Computed values

1. trigonal LaNaSeSO8 (P3m1, no. 156): SevenNet-l3i5 (machine-learned potential) wavenumber of the lowest-lying optical phonon at the Brillouin zone centre (negative if imaginary) -86.02 1/cm